Simulation summary

formula	case	functional	surface energy σ [J/m2]
(110) cubic antiperovskite Ca3AuN surface	outermost layer half a layer of Ca, subsurface CaAuN	r2SCAN	0.80